hexagonal YSi2 (10-11)/BiFeO3 (11-20) | r2SCAN+rVV10 with HSE06 band edges (remark: this method failed a lab check: a barrier's change between two metals on one substrate) | Schottky barrier to the conduction band: 0.778 eV | Schottky barrier to the valence band: 2.60 eV
I41/amd YSi2(001) on Pmc21 AlInN2(100) [wurtzite (11-20)] | r2SCAN+rVV10 | shortest distance across the interface: 1.75 Å | interfacial dipole energy: 0.943 eV
monolayer MoTe2 on Hf(0001) | r2SCAN+rVV10 with HSE06 band edges (remark: this method failed a lab check: a barrier's change between two contacts, against spectra) | Schottky barrier to the conduction band: 0.622 eV | Schottky barrier to the valence band: 0.754 eV
Ta3B2 (111)/LaSeF (10-12), lattice match 2 | r2SCAN+rVV10 | shortest distance across the interface: 2.23 Å | interfacial dipole energy: 1.70 eV
BaSnO3 (100) with a NdOBr (001) overlayer, lattice match 2 | r2SCAN+rVV10 with HSE06 band edges (remark: 4f levels left out) | valence band offset of the film with respect to the substrate: -1.27 eV | conduction band offset of the film with respect to the substrate: 1.65 eV
Si0.65625Ge0.28125Sn0.0625/Si interface, (001) orientation, at the in-plane lattice constant of Si | HSE06 + SOC | conduction band offset of the second layer with respect to the first layer: -0.0757 eV | valence band offset of the first layer with respect to the second layer: 0.508 eV | calculated energy gap of the first layer: 0.691 eV | calculated energy gap of the second layer: 1.12 eV
Yb3Si5 (10-10)/LaAsTe (101) | r2SCAN+rVV10 with HSE06 band edges (remark: this method failed a lab check: a barrier's change between two metals on one substrate) | Schottky barrier to the conduction band: 0.118 eV | Schottky barrier to the valence band: 0.337 eV
V3B4 (001)/RbYS2 (10-14), lattice match 2 | r2SCAN+rVV10 with HSE06 band edges (remark: this method failed a lab check: a barrier's change between two metals on one substrate) | Schottky barrier to the conduction band: 0.698 eV | Schottky barrier to the valence band: 2.52 eV
P-62m Pd2Si(11-21) on F-43m InAs(110) | r2SCAN+rVV10 with HSE06 band edges (remark: this method failed a lab check: a barrier's change between two metals on one substrate) | Schottky barrier to the conduction band: -0.285 eV | Schottky barrier to the valence band: 0.576 eV
TaB2 (10-11)/AlTaO4 (001) | r2SCAN+rVV10 with HSE06 band edges (remark: this method failed a lab check: a barrier's change between two metals on one substrate) | Schottky barrier to the conduction band: 0.572 eV | Schottky barrier to the valence band: 4.41 eV
Pt (111)/Na3As (0001), lattice match 2 | r2SCAN+rVV10 | shortest distance across the interface: 2.53 Å | interfacial dipole energy: 3.58 eV
Ag (111)/TiO2 (100) (P42/mnm) | r2SCAN+rVV10 with HSE06 band edges (remark: this method failed a lab check: a barrier's change between two metals on one substrate) | Schottky barrier to the conduction band: 0.465 eV | Schottky barrier to the valence band: 2.91 eV; vs experiment: Ag on TiO2: Schottky barrier for electrons = 0.9 eV (approximate, junction annealed in air at 250 C, I-V)
GaP (110) with a MgAl2O4 (110) overlayer | r2SCAN+rVV10 with HSE06 band edges | valence band offset of the film with respect to the substrate: -3.47 eV | conduction band offset of the film with respect to the substrate: 1.59 eV
InGaP2 (100) [zincblende (110)]/BaHfN2 (001) | r2SCAN+rVV10 | work of separation W_sep: 0.590 J/m2 | shortest distance across the interface: 2.24 Å | interfacial dipole energy: 2.10 eV
TiTe2 (0001)/CaAg (001) | r2SCAN+rVV10 | work of separation W_sep: 1.22 J/m2 | shortest distance across the interface: 2.78 Å | contact potential difference V_CPD: 1.84 eV
ML MoTe2 supported on Co (0001) | r2SCAN+rVV10 | unrelaxed work of adhesion: 1.21 J/m2 | out-of-plane spacing between the 2D layer and the electrode: 2.50 Å | contact work function: 5.15 eV | ΔE_vac on adding the sheet: -0.883 eV
MoO3 (100)/RbSmS2 (11-20) | r2SCAN+rVV10 | work of separation W_sep: 0.469 J/m2 | shortest distance across the interface: 2.42 Å | interfacial dipole energy: 1.56 eV
Ir (110)/Cu3VSe4 (110) | r2SCAN+rVV10 | shortest distance across the interface: 2.45 Å | interfacial dipole energy: -0.938 eV
Sr3(AsO4)2 in R-3m | r2SCAN | density: 4.96 g cm⁻³ | energy above the lowest-energy combination of other phases: -162 meV per atom | cohesive energy (E_coh): 5.12 eV per atom
TiAl (110)/cubic CuI (110) | r2SCAN+rVV10 | shortest distance across the interface: 2.53 Å | interfacial dipole energy: -0.413 eV
Y2SiO5 (10-1)/InSb (100) | r2SCAN+rVV10 | work of separation W_sep: 0.652 J/m2 | shortest distance across the interface: 2.20 Å | interfacial dipole energy: -0.224 eV
ZnO (11-20) with a BiTaO4 (010) overlayer | r2SCAN+rVV10 with HSE06 band edges | valence band offset of the film with respect to the substrate: -0.740 eV | conduction band offset of the film with respect to the substrate: 0.952 eV
tetragonal PbTiO3 (210) with a Mg3NF3 (100) overlayer | r2SCAN+rVV10 with HSE06 band edges | valence band offset of the film with respect to the substrate: -0.312 eV | conduction band offset of the film with respect to the substrate: 2.31 eV
P63/mcm Hf5Si3(10-10) on P63mc GaN(11-20) | r2SCAN+rVV10 | shortest distance across the interface: 2.09 Å | interfacial dipole energy: -0.681 eV
interface between Ni (111) and YVO4 (110) (zircon type) | r2SCAN+rVV10 | vertical distance across the interface: 1.49 Å
Al0.875Ga0.125As0.375Sb0.625/AlAsSb (Sb content 75%) interface, (001) orientation, at the in-plane lattice constant of AlAs0.25Sb0.75 | HSE06 + SOC | conduction band offset of the second layer with respect to the first layer: 0.0466 eV | valence band offset of the first layer with respect to the second layer: 0.0295 eV | calculated energy gap of the first layer: 1.40 eV | calculated energy gap of the second layer: 1.47 eV
Pnma GaO2H(100) on Fm-3m KCl(100) | r2SCAN+rVV10 | work of separation W_sep: 0.409 J/m2 | shortest distance across the interface: 2.67 Å | interfacial dipole energy: 0.570 eV
Fd-3m Ge(110) on F-43m ZnSe(110) | r2SCAN+rVV10 | work of separation W_sep: 1.53 J/m2 | shortest distance across the interface: 2.39 Å | interfacial dipole energy: 0.0915 eV
In2GeSe in I-42d, tetragonal | HSE06 | calculated minimum vertical gap between the valence and conduction bands: 0.49 eV | calculated Eg (with SOC): 0.39 eV
MoSe2 (0001) with an ε-GaSe (0001) overlayer | r2SCAN+rVV10 with HSE06 band edges | valence band offset of the film with respect to the substrate: -0.0965 eV | conduction band offset of the film with respect to the substrate: 0.283 eV
AlTiN2 in P4/mmm, tetragonal | r2SCAN | r2SCAN work of adhesion to Cu(111): 1.90 J/m2
ML SnO supported on ZrSiSe | r2SCAN+rVV10 | unrelaxed work of adhesion: 0.420 J/m2 | out-of-plane spacing between the 2D layer and the electrode: 3.10 Å | contact work function: 4.91 eV | ΔE_vac on adding the sheet: -0.464 eV